First-principles data

With HSE06 on r²SCAN+rVV10 geometries, we obtain for a free-standing (010) film of 6 cation layers cut from monoclinic (P21/c) Hf0.5Zr0.5O2 (Hf and Zr in alternate planes, at +3% biaxial strain, bare) (remark: this method missed its lab check; the k-mesh can miss a band edge) a bulk-referenced ionization potential on the side with the higher vacuum level of 8.97 eV and an E_vac − E_VBM(bulk) on the side with the lower vacuum level of 8.87 eV.